DFT results

Within r2SCANh, Ca2YH7 (space group P-3m1, No. 164) is found to have a net magnetization of 0.0 μB per atom.

Within r2SCAN+U, KNi2F7 (space group Imma, No. 74) is found to have a net magnetization of 0.2 μB per atom.

Si3P4S12 (space group I-43d) was studied in r2SCANh, where its net magnetization equals 0.0 μB per atom.

LuCo4B4 (space group P42/nmc, No. 137) was studied in PBE, where its net magnetization equals 0.0 μB per atom.